Computed values

Q: What does vdW-DF3-opt1 give for CaMgSi (P4/nmm)?
A: The density of states within about 0.2 eV of the Fermi energy is 0.113 states/eV per atom.

Q: What does PBEsol+SOC give for MgCo2In (Fm-3m)?
A: The density of states within about 0.2 eV of the Fermi energy is 0.991 states/eV per atom.

Task: estimate the HSE12s+SOC result for NiCuIn4 (#123) (cell parameters taken from NiAgIn4).
Answer: density of states within about 0.2 eV of the Fermi energy 0.320 states/eV per atom

Task: estimate the hybrid DFT (HSE06) result for HfNiP (#194).
Answer: density of states within about 0.2 eV of the Fermi energy 0.390 states/eV per atom

Task: estimate the DFT (r2SCAN) result for ZnGa3Si4 (#44).
Answer: density of states within about 0.2 eV of the Fermi energy 0.369 states/eV per atom

Q: What does HSE12 give for Nb2GaC MAX phase?
A: The density of states within about 0.2 eV of the Fermi energy is 0.311 states/eV per atom.

Task: estimate the BEEF-vdW result for La2CoGe (#160) (cell parameters taken from La2CoSi).
Answer: density of states within about 0.2 eV of the Fermi energy 1.133 states/eV per atom and avg. Fermi velocity vF 2.145 10⁵ m/s

Q: What does DFT (PBEsol) give for WMo2Ni (#139)?
A: The density of states within about 0.2 eV of the Fermi energy is 0.897 states/eV per atom, the avg. Fermi velocity vF is 4.013 10⁵ m/s, the Voigt–Reuss–Hill shear modulus is 57.45 GPa, the VRH-averaged elastic modulus E is 160.8 GPa, the C11 is 291.3 GPa and the C12 is 240.8 GPa.

Task: estimate the hybrid DFT (HSE06) result for MgRh2Ga (#225) (cell parameters taken from MgRh2Si).
Answer: density of states within about 0.2 eV of the Fermi energy 0.204 states/eV per atom and avg. Fermi velocity vF 11.12 10⁵ m/s

Q: What does HSE12 give for α-TiPd ((100) plane strained biaxially by +2.4%, remaining dimensions unchanged)?
A: The density of states within about 0.2 eV of the Fermi energy is 0.693 states/eV per atom, the avg. Fermi velocity vF is 4.021 10⁵ m/s, the strain-induced change in total energy is 19.53 meV/atom and the average in-plane normal stress (+ tensile, − compressive) is 7.895 GPa.

Q: What does AM05 give for Hf2Ge (#140) (+4.5% shear deformation between [001] and [110])?
A: The density of states within about 0.2 eV of the Fermi energy is 0.390 states/eV per atom.

Q: What does MVS give for PtAgCu2 (#139)?
A: The density of states within about 0.2 eV of the Fermi energy is 0.244 states/eV per atom and the avg. Fermi velocity vF is 9.847 10⁵ m/s.

Task: estimate the DFT (r2SCAN) result for Co4PtNi (#191) (under 3 GPa).
Answer: density of states within about 0.2 eV of the Fermi energy 0.729 states/eV per atom, DOS spin polarization near EF -64.37 % and highest spin magnetic moment among all atomic sites 2.090 μB

Q: What does SOGGA give for Sb3AlN3P (P3m1) (on the lattice of In3AlN3P)?
A: The density of states within about 0.2 eV of the Fermi energy is 0.334 states/eV per atom.

Q: What does DFT (PBEsol) give for ZrNiCuSi2 (#119)?
A: The density of states within about 0.2 eV of the Fermi energy is 0.280 states/eV per atom.

Task: estimate the optB86b-vdW result for Ag5In (#187).
Answer: density of states within about 0.2 eV of the Fermi energy 0.277 states/eV per atom